Simulation summary

## ordered Mg<sub>0.5</sub>Zn<sub>0.5</sub>Se<sub>0.25</sub>Te<sub>0.75</sub> (space group Cm)
r²SCAN results
mean distance from the Se site to its 4 nearest neighbours: 2.569 Å

## As1 Co2 Sb1 Se2 (space group P2<sub>1</sub>)
HSE results
mean distance from the Se site to its 4 nearest neighbours: 2.437 Å

## IrSiSe (space group P21/c)
r²SCAN results
mean distance from the Se site to its 4 nearest neighbours: 2.538 Å

## ordered Mg<sub>0.25</sub>Cd<sub>0.25</sub>Hg<sub>0.5</sub>Se (space group Pm)
HSE results
mean distance from the Se site to its 4 nearest neighbours: 2.648 Å

## ordered Cd<sub>0.5</sub>Hg<sub>0.25</sub>Zn<sub>0.25</sub>Se (space group Cm)
HSE results
mean distance from the Se site to its 4 nearest neighbours: 2.618 Å

## Br2 Pt1 Se1 (space group P2<sub>1</sub>/m)
r2SCAN+rVV10 results
mean distance from the Se site to its 4 nearest neighbours: 2.521 Å

## MgCd2Zn3Se6 (space group Cm)
HSE results
mean distance from the Se site to its 4 nearest neighbours: 2.553 Å